InAs (P3m1, trigonal) by DFT-HSE06 → computed maximum bandgap in the neighbourhood of the Fermi energy 0.595 eV, computed E_LUMO − E_HOMO 0.595 eV [experiment: InAs (zincblende, F-43m): band gap 0.35 eV (300 K)]
TiSnO4 (P21/c) by rigid-ion Morse (force field) → volume per atom 10.5 Å3/atom
WSSe (P-3m1), sheet, 2 layers by DFT (LDA) → valence band maximum below the vacuum level 4.71 eV
TiNbC (P3m1, trigonal), (112̄0) surface plane, film thickness 6.1 Å by DFT-PBEsol → workfunction 3.35 eV
Cs₃TaO₈ (I4̄2m, tetragonal) by PBE0@PBE → computed maximum bandgap in the neighbourhood of the Fermi energy 6.202 eV, computed E_LUMO − E_HOMO 6.202 eV
BAlAsBi (R3m, rhombohedral), (112̄0) surface plane, film thickness 7.9 Å by PBE+D4 → computed smallest direct gap 0.753 eV
Y₂HfB₆ (R3̄m, rhombohedral) by PET-OMAD-S (machine-learned potential) → bulk modulus 180 GPa
TaSiAs (P4/nmm, tetragonal), neutral Oᵢ, 24-site supercell, all Δμ = 0 relative to the elemental phases by DFT (LDA) (remark: doubtful: it includes the strain energy of another functional's geometry) → E_form -0.87 eV